compound  symmetry  case  method  remark  distance between F and its nearest Si neighbour [Å]  F–Si distance (2nd to 4th nearest Si atoms) [Å]
3C-SiC  F-43m  F dopant on a C site (F_C), charge state +2, 1 unpaired electron  HSE06 hybrid DFT  from a small supercell, whose images affect the defect strongly  1.83  2.31